Formula	Symmetry	System	Method	Remark	Result
monoclinic ZrO2	P2_1/c, No. 14	Cl replacing O, 4e site, 3 Zr + 1 O neighbors, mean distance 2.21 Å	HSE06	a lower state may be missing; the host's gap may be too narrow; this method missed its lab check	transition level (+/-) above Ev 5.11 eV; transition level (+/-) below Ec 0.18 eV
HfO2	Pca2_1, No. 29	Ti–H defect pair (Ti_Hf–H_i), charge 0, spin 1/2, about C1 symmetry, nucleus: O with 1 H at 0.97 Å, 1 Ti at 2.15 Å and 2 Hf at 2.25 to 2.29 Å, 2.15 Å from the atom with the most spin	r2SCAN on HSE06 geometries	the electron may be partly the host's own; in a test radical the isotropic part was over 25% off the all-electron value	isotropic hyperfine parameter a for ¹⁷O 0.84 MHz; anisotropic part b of the ¹⁷O hyperfine interaction (A∥ = a_iso + 2b) -1.25 MHz
MgO	-	Li–Na defect pair (Li_Mg–Na_Mg), most stable geometry for each charge state	DD-r2SCAN	the supercell may bias an open shell's anisotropy; not checked against measurements	minimum dE_f/dε over defect orientations for biaxial tensile strain in the (001) plane, q = -1, EF at the VBM -111 meV/%; largest (most positive) strain derivative of the formation energy among defect orientations, (001) biaxial tension, charge state -1, Fermi level at the valence band maximum -86 meV/%; strain sensitivity of the defect formation energy under [110] uniaxial tensile stress, signed minimum over orientations (q = -1, Fermi level at VBM) -67 meV/%; maximum strain derivative of the defect formation energy over orientations, uniaxial tension along [110], charge state -1, Fermi level at the VBM -22 meV/%
GaP	-	Si–Si defect pair (Si_Ga–Si_Ga), charge +1, C2v symmetry, local vibrational mode: the 2nd highest of 6, shared by the defect's Si and Si	RPBE at r2SCAN's lattice	-	ω_harm (64-site cell, 1 k-point) 450 1/cm
Al vacancy in the interfacial region of pseudomorphic Al0.25Ga0.75N on GaN(0001)	-	1.6 Å into the Al0.25Ga0.75N from interface 1, the Ga face, (0001), of GaN against Al0.25Ga0.75N, at a site bonded to 4 N, Fermi level at the VBM of GaN, against fcc Al	HSE06	one site in one model; a broken-symmetry spin state; a hybrid's energy for a metal is a doubtful reference; not checked against measurements	defect formation energy in charge state +1 8.97 eV
amorphous Al2O3 with 7.2 OH/nm²	-	band of the bend of OH bonded to two Al (the highest in wavenumber of 4 such; one mode per cell) at the reacting site after the step O-H* + HfCl4 → O-HfCl3* + HCl, lateral cell size 1.1 nm²	PBEsol	such values missed their lab check in r2SCAN+rVV10; one small patch, and a learned potential made the glass; other bonds also changed, which the equation doesn't show; the product may have lower forms	harmonic frequency 1329 1/cm
reaction Ir(EtCp)(cod)* → Ir(cyclo[CCH2CH2CHCHCH2CH2CH])(EtCp)* + H* on Ir(211) precovered with 1.1 (EtCp) per nm²	-	1.82 nm² cell, cod: 1,5-cyclooctadiene	harmonic transition-state theory on RPBE//rev-vdW-DF2	the layer rearranges into a higher form than its reference, and a lower one may exist; an adsorbate's ring lies on the surface, and has nearly left its metal; the barrier may be far too high, as the path may not begin at the reactant's lowest pose; the search may have missed a lower arrangement of the layer; may be too fast, as any rise to the separated fragments isn't counted; the reactant is unbound in this method, so this means little	decadic logarithm of the forward rate coefficient in s⁻¹ at 200 °C 2.0; decadic logarithm of the forward rate coefficient in s⁻¹ at 300 °C 4.0; decadic logarithm of the forward rate coefficient in s⁻¹ at 400 °C 5.3
hydrogenated amorphous carbon (a-C:H, 36 at.% H, C96H54 cell)	-	reaction C=C + HBr → C(Br)-CH of one molecule with one C=C bond, C=C bond length 1.32 Å (typical site), attacked C coordination 3 C, partner C coordination 3 C at angles of 116° and 126° to the bond	r2SCAN+rVV10	not checked against measurements; the glass is a bond-switching model	energy of the unreacted molecule adjacent to the bond vs. the isolated molecule and guest-free glass -0.40 eV
HfZrO4	Pc, No. 7	F–La defect pair (F_O–La_Zr), polar orthorhombic phase, Hf and Zr in alternate (001) planes, charge -1, spin 1/2, on the O site with 1 Hf and 2 Zr at a mean 2.11 Å, about C1 symmetry, nucleus: F with 1 Zr at 2.17 Å, 1 Hf at 2.18 Å and 1 La at 2.45 Å, part of the defect, 2.17 Å from the atom with the most spin	PBEsol on HSE06 geometries	this charge is never the stable one; in a test radical the isotropic part was over 25% off the all-electron value	¹⁹F isotropic hfc constant -6.03 MHz; anisotropic ¹⁹F hyperfine constant b (A∥ = a + 2b) 9.03 MHz
amorphous multicomponent oxide with In, Ga and Zn cations in a mole ratio of 1:4:1	-	Ga atom (bonded to 4 O; 2.60 Å from the defect) at interstitial H (charge -1; as a hydroxyl; nearest metals Ga at 2.3 Å, Zn at 2.6 Å, Ga at 2.6 Å, In at 2.8 Å and Zn at 2.9 Å)	LAK on r2SCAN geometries	such values missed their lab check; a learned potential made the glass; metals trap two of the electrons, and in HSE06 such forms are almost never as stable as charge +1; includes a lasting rearrangement of the glass	quadrupole interaction constant C_Q of the ⁷¹Ga nucleus -19.8 MHz
(V_O + S) near the interface of β-Ga2O3(-201) with overlying amorphous Al2O3	-	1.1 Å from interface 1 on the amorphous Al2O3 side	TASK	one site in one model; one charge is only metastable; the glass itself may hold the carrier; the passivant doesn't stay bonded at the defect; includes a wider rearrangement of the stack; the same calculation in HSE06 missed its lab check	defect transition energy (+5/+4) measured upward from the top of the β-Ga2O3 valence band 0.22 eV
monoclinic (P21/c) HfO2 with Y on 12.5% of the cation sites and compensating vacancies on 3.12% of the O sites	-	clamped to the polar phase's (001) plane at -2% biaxial strain, in its own lowest orientation, one quasi-random Hf28Y4O62 cell	r2SCAN	not checked against measurements	energy relative to the polar orthorhombic Pca2_1 film -19.3 meV per formula unit
Ti2N	P4_2/mnm, No. 136	(100) cleavage, anti-rutile-type structure, with a stepped cut in a cell of 3.02 × 9.87 Å	PBEsol on rescaled r2SCAN geometries	not checked against measurements; may be of another magnetic state	relaxed cleavage energy (sum over both faces, most stable structure found in r2SCAN) 5.89 J/m^2
dissociation equilibrium [Mn(C2H8N2)(H2O)4]²⁺ ⇄ H⁺ + [Mn(C2H8N2)(OH)(H2O)2]⁺ + H2O in aqueous medium	-	ligand, in any protonation state: ethylenediamine	ωB97M-V/C-PCM//B3LYP-D4 with no outer waters and a literature proton hydration energy	the same calculation in ωB97M-V/SMD missed its lab check	pK_a at 25 °C 10.2
a-GaZnO (Ga:Zn = 1:1)	-	O atom (neighbours Ga at 1.90 Å (which has 4 O), Zn at 1.99 Å (3 O), Zn at 2.02 Å (4 O), Zn at 2.12 Å (4 O); 3.71 Å from the defect) at an O vacancy holding one H (charge 0; as H on metal; the missing O was bonded to 2 Ga and 1 Zn; nearest metals Ga at 1.7 Å, Ga at 1.9 Å, Zn at 2.3 Å, Zn at 3.0 Å and Zn at 3.3 Å)	LAK on r2SCAN geometries	not checked against measurements; a learned potential made the glass; it may ionize in a larger cell; this form is never the stable one in HSE06	isotropic component of the ¹⁷O hyperfine tensor -42.0 MHz; oxygen-17 principal hyperfine parameter A of smallest magnitude -37.3 MHz; principal ¹⁷O hyperfine coupling constant of intermediate magnitude -37.5 MHz; principal value of A(¹⁷O) with the largest magnitude -51.0 MHz
aqueous-phase silicon–nitrogen bond scission by H3PO4 with H3O⁺ participation in silicon oxynitride modeled as the Si(OSiH3)(NH2)2-NHSiH3 cluster	-	explicit solvation by 3 extra waters, 1 molar etchant in preassociated form, associative channel	PBE0-D3(BJ)/SMD//B3LYP-D4	this method missed its lab check; the change with temperature is unreliable; probably overstates the barrier, as another protonated group would leave first; ωB97M-V's Si-N barriers are far below those from measured etch rates	log10 of the Eyring rate constant per bond (s⁻¹) at 80 °C and 1 M preassociated etchant 6.9; log10 of the Eyring rate constant per bond (s⁻¹) at 160 °C and 1 M preassociated etchant 7.8
CoSi2(111) without adsorbates, its outer trilayer consisting of one Co plane between two Si planes	-	surface Si atom (bonded to 4 Co and 3 Si, and to Mo of the adsorbate; 1.5 Å below the adsorbate-free surface's top heavy atom) beside reacted MoOCl4 (split into Cl2MoO (on Co and Si), Cl (on Si) and Cl (on Co and Si)), surface coverage 0.91 nm⁻²	r2SCAN on r2SCAN+rVV10 geometries	other products may be lower	Bader effective charge of silicon in the ground state 0.43 e; Bader charge on core-ionised Si, counting the hole's positive charge -0.51 e
low-cristobalite SiO2 (101) facet terminated by single silanols at 4.9/nm²	-	O atom (in Cl3HMoO2; bonded to H, O and Mo; donating an H bond to O) of the adsorbed product of the step O-MoCl4* + H2O2 → O-MoCl3(OOH)* + HCl (earlier: MoCl5 binds at O-H and loses Cl as HCl), surface coverage 0.61 nm⁻²	r2SCAN on r2SCAN+rVV10 geometries	the product may have lower forms	Bader effective charge of oxygen in the ground state -0.64 e
Ta2N	P-3m1	free-standing 0.44 nm thick (10-10) film, 5 atomic layers, both faces Ta-terminated and cut 0.89 Å above the next Ta layer	r2SCAN	not checked against measurements	formation energy per atom relative to the bulk compound at 0 K (chemical potential of excess atoms taken from tantalum metal) 1.058 eV/atom; surface energy per nominal area at 0 K (excess atoms referenced to Ta metal) 2.82 J/m^2
wurtzite AlN	P63mc	Hf on Al's site next to Si on Al's site, charge 0, C1 symmetry	PBEsol at r2SCAN's lattice	-	average distance between the defect Si atom and 3 neighboring N atoms 1.831 angstrom
uncovered (110) surface of SnO2 with the rutile structure	-	ordered monolayer of the carboxylic acid C13H23F3O2 (R-COOH → RCOO* + H*, R = 12,12,12-trifluorododecyl, H* on a surface anion), 2.33 molecules per square nanometre, with 1 in the computational cell	r2SCAN+rVV10 on rev-vdW-DF2 geometries	not checked against measurements; sensitive to the slab's thickness	per-molecule reaction energy ΔEr (from the uncoated surface and gaseous reactant, ΔEr < 0 favorable) -3.86 eV
m-HfO2(001)/a-SiO2 heterostructure	-	Hf atom (bonded to 5 O at 1.89 to 2.25 Å and 1 H at 2.01 Å; bonded to the added H; 1.2 Å into the monoclinic HfO2 from the interface) at interstitial H (charge -1; 0.4 Å into the monoclinic HfO2 from the interface) in a stack	HSE06 ΔSCF	atoms' shifts narrowly missed their lab check; one small model of the interface; the frozen core made Hf's shifts 21% too large in test molecules	Hf 4f binding energy shift with respect to the same atom without the defect -0.62 eV
perovskite BaZrO3 with 2 In for Zr and 1 O vacancy in 8 formula units	-	lowest arrangement found, stress-free, space group Pmm2, pseudocubic axes a ≤ b ≤ c	LDA	the same calculation in r2SCAN+rVV10 missed its lab check; the cell is polar, so this may be a frozen ferroelectric's response	wavenumber of the soft transverse optical phonon polarised along a 117 1/cm; wavenumber of the soft transverse optical phonon polarised along b 100 1/cm; polar soft-mode frequency ωSM along c 107 1/cm; Δε_soft/ε_ion along a 0.22; ratio of the soft-mode dielectric strength to the ionic permittivity along b 0.28; soft-mode fraction of the ionic dielectric constant along c 0.13
Al(iPr-amd)(CH3)2 adsorbed on Co(0001)	-	iPr-amd: N,N'-diisopropylacetamidinate	rev-vdW-DF2	this method missed its lab check on binding energies; some starts fell apart, so it may be short-lived	Gibbs free energy change on adsorption (harmonic) at 200 °C and 10 Pa 0.35 eV; Gibbs free energy change on adsorption (harmonic) at 300 °C and 10 Pa 0.64 eV; Gibbs free energy change on adsorption (harmonic) at 400 °C and 10 Pa 0.94 eV
cubic BP	-	Pd interstitial defect	DD-RSH-CAM	a lower state may be missing; less sure for a partly filled d or f shell; this method missed its lab check	donor level (+/0) above Ev 0.20 eV; donor level (+/0) below Ec 1.75 eV
otherwise clean Si(001)-2×1 with one P atom in the nearest top site of the same kind that isn't bonded to the site	-	reaction SiH2Cl* → SiH2* + Cl* (decomposition of an adsorbed fragment; the group's Cl moves to a surface Si atom that is three or more bonds from its site, and its Si atom bonds to a surface Si atom that is two bonds from its site) at the two atoms of one dimer (Si-SiH2Cl and Si-Cl), 2.36 nm² slab cell	r2SCAN+rVV10	the reference surface relaxed to a lower form	E_ZPE(TS) − E_ZPE(initial state) -0.02 eV
subsurface interstitial O under the Ni/Si-terminated NiSi(010) surface	-	axes b < a < c, 1.7 O atoms/nm², most stable site up to 2.15 Å deep	r2SCAN+rVV10 on rescaled rev-vdW-DF2 geometries	the same calculation in rev-vdW-DF2 missed its lab check on pure metals	absorption energy (O referenced to gas-phase H2O − H2, negative = exothermic) 1.84 eV; relative energy (on-surface oxygen taken as zero) 3.11 eV
short-circuited TiN(111)/Al0.67Sc0.33N(0001)/TiN(111) capacitor with a wurtzite film and Ti-terminated electrodes	-	d = 8 cation planes, chain-ordered alloy, rock-salt TiN strained to the film, ideal abrupt interfaces, one domain, W for the metal of the first electrode plane at the top interface, polarized toward the top interface	PBEsol on r2SCAN+rVV10 geometries	not checked against measurements; the electrode is strained by up to 5.6%; an electrode reconstructed	change in the top-interface n-type Schottky barrier height relative to the unmodified interface -0.32 eV
anatase TiO2 (I41/amd) with Sb on 3.12% of the Ti sites (9.1×10²⁰ cm⁻³)	-	periodic array of neutral dopants, at the undoped r2SCAN lattice, no spin-orbit coupling	TASK on r2SCAN geometries	the same calculation in HSE06 missed its lab check	calculated change in Eg on adding as many electrons to the undoped host in jellium 0.050 eV; conductivity effective mass of the undoped host with an equal electron concentration in jellium 0.910 mₑ; unscreened plasma frequency of the undoped host with the same number of electrons in a jellium background 1.18 eV
amorphous multicomponent oxide with In, Ga and Zn cations in a mole ratio of 2:1:3	-	O atom (bonded to 2 In and 2 Zn; 2.68 Å from the defect) at an O vacancy (charge +2; the missing O was bonded to 2 In and 2 Zn; nearest metals In at 2.4 Å, In at 2.4 Å, Zn at 2.6 Å, Zn at 3.4 Å and Zn at 3.5 Å)	HSE06 on r2SCAN geometries	such values missed their lab check; a learned potential made the glass	C_Q(¹⁷O) -1.68 MHz
isolated Pt adatom on Au(111) under 1.5% biaxial tensile strain	-	-	RPBE	not checked against measurements	ΔE_hop, easy direction 0.169 eV
a-InZnO (In:Zn = 5:1)	-	O atom (neighbours In at 2.02 Å (which has 4 O), In at 2.12 Å (6 O), In at 2.18 Å (6 O)), melt-quench model no. 1, without defects, 1 eV smearing, energy calibration from the experimental ZnO peak position	r2SCAN with a full core hole	such values missed their lab check; a learned potential made the glass	O K-edge absorption threshold (taken at a cross-section of 0.25 Mb) 531.10 eV; center of gravity of the O K-edge absorption from 528 to 548 eV 538.25 eV; energy position of peak 1 of 2 in the O K-edge X-ray absorption near-edge structure 532.8 eV; hν at the 2nd of 2 O K-edge absorption maxima 538.1 eV